DFT results

compound; symmetry; functional; σ_abs/V for a small spherical nanoparticle in water at λ = 400–700 nm [μm²/μm³]; σ_abs/V for a small spherical nanoparticle in water at λ = 700–1350 nm [μm²/μm³]
TaNiRh; P63/mmc; r2SCAN meta-GGA; 8.4; 4.7
LaPdAs; P63/mmc; r2SCAN meta-GGA; 13; 1.6